Calculated properties

Ga12Cr [Im-3, cubic]
functional: PBEsol
formation energy from the elements: -0.03 eV/atom

Mo3MnSn2C2 [P3m1]
functional: r2SCAN
formation energy from the elements: 0.02 eV/atom

RhFe2Cr [I4/mmm, tetragonal]
functional: r2SCAN
remark: doubtful
formation energy from the elements: -0.05 eV/atom

Ga2CuIr2CrTi2 [P-4m2, tetragonal]
functional: r2SCAN
remark: doubtful: it includes the strain energy of another functional's geometry
formation energy from the elements: -0.61 eV/atom